Computed values

Crystal & Symmetry & System & Method & Calculated bandgap [eV] \\
\hline
V2MoCr & No. 225 & uniaxial strain ∥ [110]: +1.5%, transverse dimensions constant & BLYP & 0.00 \\